Calculated properties

amorphous SiO2 with 4.1×10¹⁴ OH/cm², reaction O-H* + Mo(C6H6)2 → O-Mo(C6H6)(C6H6·H)* at a full inhibitor layer of (dimethylamino)trimethylsilane (bound by SiMe3(NMe2) + H* → SiC3H9* + C2H7N; 2.8 per nm²), 1.45 nm² surface unit cell | rev-vdW-DF2//r²SCAN+rVV10 (remark: not checked against measurements; a spectator ligand has slipped on or left its metal; one patch of a glass that a learned potential made; the slab has a lower form) | activation barrier (from the adsorbed state): 3.47 eV
H-covered Si(001)-2×1, strained by −3.0% in its plane, reaction H* + H* → H2(g) (recombinative desorption; both atoms leave one Si atom) with both atoms from the first of two neighbouring top atoms that aren't dimerised (SiH-H and SiH-H), 2.22 nm² cell | r²SCAN+rVV10 (remark: this method missed its lab check on barriers) | activation barrier: 2.08 eV | reverse barrier (from the adsorbed products): 0.49 eV | overall barrier (largest rise from any state to a later one, desorption included): 2.08 eV